- Rh_4 cluster on α-cristobalite SiO2(101) (2.4 OSiMe3/nm², 2.4 OH/nm²), lowest-energy isomer identified, without surface reaction: rev-vdW-DF2 (remark: the same calculation in r2SCAN+rVV10 missed its lab check; may include a change of the surface itself; an atom lies within the surface; rests on an intact structure that is metastable against reacting with the surface) energy per atom relative to the bulk metal 2.84 eV, energy released per atom on forming the adsorbed cluster from free gas-phase atoms (positive if exothermic) 3.28 eV, fragmentation energy, N → 2 + 2 atoms, both fragments adsorbed 2.92 eV
- a 6-atom Pt cluster on Si(111), with one CH3 on each top Si atom, lowest form found, unreacted with the surface: r2SCAN+rVV10 (remark: this method missed its lab check; a larger cell may hold a lower, longer shape; rests on an intact structure that is metastable against reacting with the surface) energy per atom relative to the bulk metal 2.54 eV, energy released per atom on forming the adsorbed cluster from free gas-phase atoms (positive if exothermic) 3.57 eV, fragmentation energy, N → 4 + 2 atoms, both fragments adsorbed 3.59 eV, fragmentation energy, N → 3 + 3 atoms, both fragments adsorbed 1.50 eV
- 2-atom Ir cluster on TiN(111), with a full layer of O in the places of the next N, and H on one O in three, lowest-energy isomer identified, without surface reaction: GGA-PBEsol (remark: the same calculation in r2SCAN+rVV10 missed its lab check; rests on an intact structure that is metastable against reacting with the surface; an idealized termination) energy per atom relative to the bulk metal 4.67 eV, energy released per atom on forming the adsorbed cluster from free gas-phase atoms (positive if exothermic) 3.71 eV
- a 4-atom W cluster on a free monolayer of MoS2, with one top S in 16 missing, lowest form found, unreacted with the surface: GGA-PBEsol (remark: the same calculation in r2SCAN+rVV10 missed its lab check; rests on an intact structure that is metastable against reacting with the surface) energy per atom relative to the bulk metal 2.93 eV, energy released per atom on forming the adsorbed cluster from free gas-phase atoms (positive if exothermic) 6.21 eV